DFT results

HISS predicts that the (112̄0) face of trigonal intermetallic Co₂PtNiCu₄ (P3m1) (6.4 Å film) has a work function of 4.39 eV.
HSE06 hybrid DFT predicts that a slab model of the (110) surface of intermetallic NbRh₂Al₃ (about 8 Å thick (on the ordered crystal's own axes), with Ti for the outermost Al) has a work function of 4.72 eV.
BLYP gives the (100) face of orthorhombic intermetallic Ba₆Mg₂In (Fmmm) (9.1 Å film) a work function of 0.92 eV.
GGA-PBEsol predicts that the (100) surface of Zr4Ru (I4/m) (11.7 Å film) has a work function of 3.65 eV.
r2SCAN meta-GGA gives a slab model of the (0001) surface of intermetallic Rh₂Pd₃ (about 11 Å thick ({111} on the underlying cubic axes), with Ru for the outermost Rh) a work function of 5.33 eV.
GGA-PBEsol gives the (10-10) surface of Ca2MgRh3 (P63/mmc) (9.5 Å film) a work function of 3.06 eV.
r2SCAN meta-GGA gives the (111) face of cubic manganese antimonide MnSb₂ (Pa3̄) (3.7 Å film) a work function of 4.46 eV.
GGA-PBEsol predicts that the (100) face of monoclinic intermetallic Ta₃WMo (C2/m) (13.1 Å film) has a work function of 4.03 eV.
r2SCAN meta-GGA gives the (110) face of orthorhombic intermetallic Au₂Al (Cmc2₁) (9.6 Å film) a work function of 4.60 eV.
r2SCAN meta-GGA gives the (100) face of monoclinic intermetallic PtAu₃In₂ (C2/m) (12.7 Å film) a work function of 4.53 eV.
HSE06 hybrid DFT predicts that the (010) face of monoclinic scandium titanium arsenide Sc₅TiAs₆ (C2/m) (5.7 Å film) has a work function of 3.71 eV.
HSE06 hybrid DFT predicts that the (110) face of tetragonal intermetallic Mn₂AgAl₃ (P4/mmm) (7.8 Å film) has a work function of 4.52 eV.